Simulation summary

We ran rigid-ion Morse (force field) on MgO in Fm-3m (-1.2% biaxial strain in the (001) plane) and found that its E(ε) − E(0) is 2.941 meV/atom and its mean in-plane stress (negative in compression) is -4.249 GPa.